First-principles data

Crystal  Space group  Theory  Volume [Å³/atom]
Ta2Mn  I4/mcm  DFT (r2SCAN)  16
Sc3P  Cmcm  DFT (r2SCAN)  21
Mg7Zn8In5N5S15  Pmc2_1  DFT (r2SCAN)  19
NaBaTiSbO6  P4/nmm  DFT (r2SCAN)  13
BiInHf2O8  P2  DFT-PBEsol  13
TiNi9Ge2  Cmmm  DFT (r2SCAN)  11
V5B6  Cmmm  DFT (r2SCAN)  9
Ta3CoB5  P-62m  DFT (r2SCAN)  10